In2ZrN2 [R-3m] / HSE06+D3(BJ) (remark: doubtful: the k-points may have missed a band edge, or a crossing of bands) / computed bandgap: 0.4 eV
In1 Se2 Ta1 [P-6m2, no. 187] / hybrid DFT (HSE06) / computed bandgap: 0.0 eV